Calculated properties

orthorhombic NbWC2 (space group Pmm2) by r2SCAN meta-GGA → E_f -0.21 eV/atom